r2SCAN run on tetragonal CuAu2 (001) surface (#139), slab thickness = 22.9 Å finished: surface energy = 0.84 J/m²
r2SCAN run on monoclinic NbTaN (010) surface (#11), slab thickness = 4.6 Å finished: surface energy = 2.74 J/m²
PBEsol run on monoclinic Ga2NP (010) surface (#8), slab thickness = 5.3 Å finished: surface energy = 0.85 J/m²
r²SCAN+SOC run on tetragonal Pt2Rh5 (100) surface (#139), slab thickness = 6.7 Å (remark: doubtful: it includes the strain energy of another functional's geometry) finished: surface energy = 2.42 J/m²
rMS-RPBEl run on tetragonal Zn2LaMg2 (100) surface (#139), slab thickness = 6.5 Å (remark: doubtful: it includes the strain energy of another functional's geometry) finished: surface energy = 0.93 J/m²
WC run on rhombohedral AuBa2N (11-20) surface (#166), slab thickness = 14.0 Å (remark: doubtful: it includes the strain energy of another functional's geometry) finished: surface energy = 0.70 J/m²
HSE06 run on ilmenite TiMgO3 (10-11) surface, slab thickness = 8.3 Å finished: surface energy = 1.41 J/m²
r2SCAN run on InSn2Te4 (I-42d), (110) surface, 7.4 Å film finished: surface energy = 0.28 J/m²
PET-OMAD-S (machine-learned potential) run on trigonal Zn2BeSeTe2 (11-20) surface (#156), slab thickness = 6.1 Å finished: surface energy = 0.38 J/m²
r²SCAN+rVV10 run on monoclinic GeO2 (001) surface (#12), slab thickness = 6.0 Å finished: surface energy = 0.91 J/m²
SG4 run on BaSr2Mg2In2 (R-3m), (11-20) surface, 10.4 Å film (remark: doubtful: it includes the strain energy of another functional's geometry) finished: surface energy = 0.66 J/m²
HISS run on monoclinic Bi2AsS2 (010) surface (#12), slab thickness = 6.1 Å (remark: doubtful: it includes the strain energy of another functional's geometry) finished: surface energy = 0.57 J/m²
HSE12s run on rhombohedral Mo3N2 (10-11) surface (#166), slab thickness = 4.9 Å (remark: doubtful: it includes the strain energy of another functional's geometry) finished: surface energy = 2.67 J/m²
HSE06 run on trigonal BiInAu (11-20) surface (#156), slab thickness = 9.4 Å (remark: doubtful: it includes the strain energy of another functional's geometry) finished: surface energy = 0.51 J/m²
LDA run on CaY3 (P63/mmc), (10-11) surface, 8.5 Å film (remark: doubtful: it includes the strain energy of another functional's geometry) finished: surface energy = 1.14 J/m²
HSE06 run on trigonal Cu2BaSe2 (11-20) surface (#164), slab thickness = 4.2 Å finished: surface energy = 0.23 J/m²